Simulation summary

[r2SCAN+rVV10] a-As-Se-Te (35 at.% Se and 23 at.% Te, balance As) (remark: a learned potential made the glass): high-frequency relative permittivity (ε∞) = 11.2, relative permittivity εr (static) = 16.5
[r2SCAN with HSE06's shift] amorphous silicon aluminum calcium oxide (Si0.57Al0.36Ca0.07O1.75) (remark: a learned potential made the glass): computed band gap energy by the Tauc method = 6.532 eV, refractive index (633 nm) = 1.538
[r2SCAN] amorphous aluminum silicon scandium oxide (Al0.44Si0.32Sc0.24O1.66) (remark: a learned potential made the glass): computed electronic gap counting tail states = 4.240 eV
[r2SCAN+rVV10] amorphous Bi46Al40Te14 oxide (remark: a learned potential made the glass; this method failed its lab check; its conductivities tend to be low): vibrational thermal conductivity at 600 K in the Allen–Feldman model = 0.634 W m-1 K-1
[r2SCAN+rVV10] a-(Ti0.84Te0.16)O2 (remark: a learned potential made the glass): mass density (ρ) = 4.19 g/cm³
[r2SCAN+rVV10] amorphous Ge23As17Se60 (remark: a learned potential made the glass): mean Born effective charge of arsenic = 1.22 e, mean Born effective charge of germanium = 2.35 e, mean Born effective charge of selenium = -1.24 e
[r2SCAN+rVV10] a-Al-P-O (cation ratio Al:P = 80:20) (remark: a learned potential made the glass): high-frequency relative permittivity (ε∞) = 2.54, relative permittivity εr (static) = 6.29
[r2SCAN+rVV10] amorphous indium germanium magnesium oxide (In0.58Ge0.23Mg0.19O1.52) (remark: a learned potential made the glass): cv (harmonic, 500 K) = 0.501 J g⁻¹ K⁻¹, cv (harmonic, 600 K) = 0.518 J g⁻¹ K⁻¹